Computed values

Formula	Case	Functional	Remark	Result
pristine rhodium (111) substrate	surface Rh atom (bonded to 9 Rh, and to Ti of the adsorbate; level with the adsorbate-free surface's top heavy atom) beside intact adsorbed TiCl4, coverage 1.01 per nm²	PBEsol ΔSCF on r2SCAN+rVV10 geometries	its lab check passed, but had no case like this	EB(Rh 3d5/2) (EF = 0, calibrated to one experimental line) 307.32 eV; Rh 3d5/2 CLS relative to the substrate component 0.10 eV
a shorted capacitor of polar (Pca21) Hf0.5Zr0.5O2 (001) between O-ended RuO2(100) electrodes	8 cation planes thick, ordered alloy, rutile RuO2 strained to fit the film, abrupt single-domain model, polarization counted from cubic fluorite, polarized from bottom to top, with one O moved from the film's outermost layer into the electrode at the top interface, one per 79 Å², neutral cell	PBEsol with a finer k-mesh on r2SCAN+rVV10 geometries	not checked against measurements; an energy is sensitive to spin; the moved atom left the layer that it was put in; the defect is spread over several sites; an unfinished lab check has two electrodes in the wrong order; the film became distorted at an interface	energy with that O displaced into the electrode, relative to leaving it in place 4.08 eV